{"compound": "the gas-phase dissociative ionization e⁻ + RhCp(CO)(NCMe) → RhCp(CO)⁺ + MeCN + 2 e⁻", "system": "NCMe: acetonitrile", "method": "B2GP-PLYP-D3(BJ)//ωB97X-D3(BJ)", "remark": "not checked against measurements", "thermochemical reaction threshold ΔE(0 K) [eV]": 8.38}
{"compound": "loss of H⁻ from GeH2(NH3) on gas-phase electron attachment to leave neutral GeH(NH3)", "method": "B2GP-PLYP-D3(BJ)//ωB97X-D3(BJ)", "remark": "not checked against measurements", "thermochemical reaction threshold ΔE(0 K) [eV]": 2.43}
{"compound": "gas-phase electron-impact dissociative ionization e + W(C6H6)(CO)3 → W(C6H6)(CO)2⁺ + CO + 2e", "method": "ωB97M-V//ωB97X-D3(BJ)", "remark": "not checked against measurements; far from the other functionals", "thermochemical reaction threshold ΔE(0 K) [eV]": 9.08}
{"compound": "the gas-phase ion-pair formation e⁻ + i-C3F7I → CF3CFI⁻ + CF3⁺ + e⁻", "system": "parent molecule: heptafluoro-2-iodopropane", "method": "ωB97M-V//ωB97X-D3(BJ)", "remark": "not checked against measurements", "thermochemical reaction threshold ΔE(0 K) [eV]": 10.45}
{"compound": "gas-phase dissociative ionization e⁻ + ZrEtCl → ZrCl⁺ + C2H5 + 2 e⁻", "method": "ωB97M-V//ωB97X-D3(BJ)", "remark": "not checked against measurements; a ground state's spin is unsure", "thermochemical reaction threshold ΔE(0 K) [eV]": 9.48}
{"compound": "the gas-phase dissociative electron attachment e⁻ + InH → In⁻ + H", "method": "r2SCAN-D4//ωB97X-D3(BJ)", "remark": "not checked against measurements; an atom's spin-orbit lowering may be too small", "thermochemical reaction threshold ΔE(0 K) [eV]": 1.97}
{"compound": "dissociative electron capture by gaseous CH2ClI to give CH2I⁻ and atomic chlorine", "method": "B2GP-PLYP-D3(BJ)//ωB97X-D3(BJ)", "remark": "not checked against measurements", "thermochemical reaction threshold ΔE(0 K) [eV]": 2.26}
{"compound": "the gas-phase dissociative ionization e⁻ + HfCl3(NHtBu) → HfCl3⁺ + NHtBu + 2 e⁻", "method": "PBE0-D3(BJ)//ωB97X-D3(BJ)", "remark": "not checked against measurements", "thermochemical reaction threshold ΔE(0 K) [eV]": 12.19}
{"compound": "dissociative electron capture by gaseous AlCl(NCO) to give Al(NCO)⁻ and atomic chlorine", "method": "CCSD(T)//ωB97X-D3(BJ)", "remark": "not checked against measurements", "thermochemical reaction threshold ΔE(0 K) [eV]": 2.75}
{"compound": "the gas-phase dissociative electron attachment e⁻ + Mo(EtCp)(CO)(NO) → Mo(EtCp)(NO)⁻ + CO", "method": "B2GP-PLYP-D3(BJ)//ωB97X-D3(BJ)", "remark": "not checked against measurements; the double hybrid and the other functionals disagree; spin-contaminated", "thermochemical reaction threshold ΔE(0 K) [eV]": 1.78}
{"compound": "the gas-phase ion-pair formation e⁻ + NbO2Cl → NbO2⁺ + Cl⁻ + e⁻", "method": "PBE0-D3(BJ)//ωB97X-D3(BJ)", "remark": "not checked against measurements", "thermochemical reaction threshold ΔE(0 K) [eV]": 9.04}
{"compound": "the gas-phase dissociative ionization e⁻ + CBrI3 → CI3 + Br⁺ + 2 e⁻", "method": "r2SCAN-D4//ωB97X-D3(BJ)", "thermochemical reaction threshold ΔE(0 K) [eV]": 13.79}
{"compound": "the gas-phase dissociative ionization e⁻ + GaMe2(CF3) → GaMe(CF3) + CH3⁺ + 2 e⁻", "method": "PBE0-D3(BJ)//ωB97X-D3(BJ)", "remark": "not checked against measurements", "thermochemical reaction threshold ΔE(0 K) [eV]": 13.16}
{"compound": "the gas-phase dissociative electron attachment e⁻ + Mo(NH2)3 → Mo(NH2)2 + NH2⁻", "method": "ωB97M-V//ωB97X-D3(BJ)", "remark": "not checked against measurements", "thermochemical reaction threshold ΔE(0 K) [eV]": 2.93}
{"compound": "dissociative electron attachment to gas-phase Hf(NCO)3 forming NCO⁻ and Hf(NCO)2", "method": "B2GP-PLYP-D3(BJ)//ωB97X-D3(BJ)", "remark": "not checked against measurements", "thermochemical reaction threshold ΔE(0 K) [eV]": 1.85}
{"compound": "the gas-phase dissociative electron attachment e⁻ + RuCl3(OH) → RuCl3⁻ + OH", "method": "CCSD(T)//ωB97X-D3(BJ)", "remark": "not checked against measurements; a large triples correction", "thermochemical reaction threshold ΔE(0 K) [eV]": -1.16}
{"compound": "gas-phase dissociative electron attachment e⁻ + GeHMeCl2 → GeMeCl2⁻ + H", "method": "CCSD(T)//ωB97X-D3(BJ)", "remark": "not checked against measurements", "thermochemical reaction threshold ΔE(0 K) [eV]": 0.58}
{"compound": "gas-phase dissociative ionization e⁻ + Ta(NEt)Cl3 → TaCl3 + NEt⁺ (rearranged) + 2 e⁻", "method": "PBE0-D3(BJ)//ωB97X-D3(BJ)", "remark": "not checked against measurements; a ground state's spin is unsure", "thermochemical reaction threshold ΔE(0 K) [eV]": 12.96}
{"compound": "loss of Cl⁻ from TiCl3(NH2) on gas-phase electron attachment to leave neutral TiCl2(NH2)", "method": "ωB97M-V//ωB97X-D3(BJ)", "remark": "not checked against measurements; unsure, as CCSD(T) disagrees", "thermochemical reaction threshold ΔE(0 K) [eV]": 0.21}
{"compound": "the gas-phase dissociative ionization e⁻ + InCl2(NC4H8) → InCl2 + NC4H8⁺ (rearranged) + 2 e⁻", "system": "ligand: pyrrolidino", "method": "r2SCAN-D4//ωB97X-D3(BJ)", "remark": "not checked against measurements", "thermochemical reaction threshold ΔE(0 K) [eV]": 7.41}
{"compound": "loss of Br⁻ from CHFBr on gas-phase electron attachment to leave neutral CHF", "method": "B2GP-PLYP-D3(BJ)//ωB97X-D3(BJ)", "remark": "not checked against measurements", "thermochemical reaction threshold ΔE(0 K) [eV]": -0.43}
{"compound": "reaction Fe(CO)(g) + e⁻ → Fe⁺(g) + CO(g) + 2e⁻", "method": "ωB97M-V//ωB97X-D3(BJ)", "remark": "not checked against measurements; a ground state's spin is unsure; the neutral has a lower form", "thermochemical reaction threshold ΔE(0 K) [eV]": 7.97}
{"compound": "the gas-phase ion-pair formation e⁻ + AlH(SiMe3) → Al(SiMe3)⁺ + H⁻ + e⁻", "method": "r2SCAN-D4//ωB97X-D3(BJ)", "remark": "not checked against measurements", "thermochemical reaction threshold ΔE(0 K) [eV]": 8.23}
{"compound": "loss of F⁻ from RhHF2 on gas-phase electron attachment to leave neutral RhHF", "method": "PBE0-D3(BJ)//ωB97X-D3(BJ)", "remark": "not checked against measurements", "thermochemical reaction threshold ΔE(0 K) [eV]": 0.70}